{"formula": "Ni3Sn4", "sg": "C2/m", "xc": "DFT-r2SCAN", "remark": "not checked against measurements", "electron-phonon coupling constant λ": 0.265, "transport electron-phonon coupling constant λ_tr (xx, along a)": 0.274, "transport electron-phonon coupling constant λ_tr (yy, along b)": 0.273, "transport electron-phonon coupling constant λ_tr (zz)": 0.278, "logarithmic average phonon energy ω_log [meV]": 14.2}